Computed values

- Sr3Mg2Au4Ga2 [P-3m1], neutral Sr vacancy (12-fold site), 33-atom cell, from the pure elements: mBEEF (remark: doubtful: it includes the strain energy of another functional's geometry) formation enthalpy 3.12 eV
- Pt-Pd-Ag compound PtPd2Ag3 [P-3m1], neutral Ag-on-Pt antisite, pure-element reservoirs, 36-atom supercell: r²SCAN-L (remark: doubtful: it includes the strain energy of another functional's geometry) formation enthalpy -0.15 eV
- Mg2HgZnTe4 [Pm], neutral Mg vacancy (site 1 of 2), 32-atom cell, from the pure elements: PET-MAD-S 1.6 (machine-learned potential) formation enthalpy 3.47 eV
- Sr2Ir3AgSn4 [P-4m2], neutral Sn vacancy (site 2 of 3), 30-atom cell, from the pure elements: r²SCAN+SOC (remark: doubtful: it includes the strain energy of another functional's geometry) formation enthalpy 2.78 eV
- Rb2PbTe2 [Ibam], neutral Rb vacancy, 30-atom cell, from the pure elements: DFT-PBEsol formation enthalpy 2.18 eV
- UPS [P4/nmm], neutral S-on-P antisite, pure-element reservoirs, 24-atom supercell: DFT-r2SCAN (remark: doubtful: it includes the strain energy of another functional's geometry) formation enthalpy -0.77 eV
- Hf-Au-Al compound HfAuAl [F-43m], neutral Au-on-Al antisite, pure-element reservoirs, 48-atom supercell: DFT-PBEsol (remark: doubtful) formation enthalpy 1.23 eV
- VCl2I [Amm2], neutral I interstitial, 32-atom cell, from the pure elements: SevenNet-0 (machine-learned potential) (remark: doubtful: it includes the strain energy of another functional's geometry) formation enthalpy 0.96 eV